Simulation summary

Q: What does GAM give for hexagonal PbTe [P6₃/mmc] (uniaxial ε_[11-20] = +1.6%, ε⊥ = 0)?
A: The lowest q = 0 optical phonon frequency ν_opt (minus sign if imaginary) is -58.21 1/cm.

Q: What does HSE06 give for Sc2RuSn [P4/mmm] (remark: doubtful: it includes the strain energy of another functional's geometry)?
A: The formation energy from the elements is -0.73 eV atom⁻¹.

Q: What does PBEsol+D3(BJ)-ATM give for cubic ZnSnF₆ [Fm-3m] (remark: without LO-TO splitting)?
A: The highest optical phonon frequency at Γ is 637 1/cm.

Q: What does mBEEF give for BaAu2GaGe [I-4m2]?
A: The density of states within about 0.2 eV of the Fermi energy is 0.425 states/eV per atom.

Q: What does N12 give for tetragonal La₂Co₂GeSi [P4mm]?
A: The formation energy from the elements is -0.79 eV atom⁻¹.

Task: estimate the PBEsol result for rhombohedral AgRhS₂ [R3m] (remark: without LO-TO splitting).
Answer: highest optical phonon frequency at Γ 389 1/cm

Task: estimate the r²SCAN result for In2Ga2AlN5 [Imm2].
Answer: lowest q = 0 optical phonon frequency ν_opt (minus sign if imaginary) 93.16 1/cm, κl,avg (300 K) 46.76 W/(m·K) and average κL at room temperature (isotopically pure) 48.05 W/(m·K)

Task: estimate the DD-r2SCANH result for ZrRhAs [F-43m].
Answer: theoretical E_gap 1.73 eV